SevenNet-0+D3(BJ) (machine-learned potential) run on Lu2ScInGaN5 in Imm2 finished: formation energy = -1.25 eV/atom
r²SCAN run on Tl2Pb2S3 in C2/m finished: formation energy = -0.57 eV/atom
HSE06 run on MgAgPdPt in No. 47 finished: formation energy = -0.54 eV/atom
MS1 run on LaAlSn in P-6m2 finished: formation energy = -0.66 eV/atom
r²SCAN+rVV10 run on AgLiTeBr6 in No. 146 finished: formation energy = -0.91 eV/atom
AM05 run on MgAg2SnS4 in I-42m (remark: doubtful: it includes the strain energy of another functional's geometry) finished: formation energy = -0.48 eV/atom
r²SCAN+D3(BJ)-ATM+SOC run on InBiS3 in No. 36 finished: formation energy = -0.57 eV/atom
LDA run on SrInN in P4/nmm finished: formation energy = -0.87 eV/atom
HSE06 run on AlCuPdIr in No. 216 (remark: doubtful: it includes the strain energy of another functional's geometry) finished: formation energy = -0.62 eV/atom
r²SCAN run on Pb2HgZnO6 in No. 146 finished: formation energy = -0.95 eV/atom
LDA run on Hf2TiGe6 in No. 21 (remark: doubtful: it includes the strain energy of another functional's geometry) finished: formation energy = -0.51 eV/atom
r²SCAN run on Ga4N3As in No. 25 finished: formation energy = -0.36 eV/atom
SevenNet-0+D3(BJ) (machine-learned potential) run on Cd2ZnO3 in No. 36 finished: formation energy = -1.19 eV/atom
LAK run on LiTaSe3 in R3c (remark: doubtful: it includes the strain energy of another functional's geometry) finished: formation energy = -0.86 eV/atom
HSE06 run on AlNaTe2 in No. 122 finished: formation energy = -0.83 eV/atom
r²SCAN run on TaTiSi in No. 129 finished: formation energy = -0.55 eV/atom